Cr₃O₈ (P4₂/mcm) by r2SCAN+U => atomic volume 20.7 A^3/atom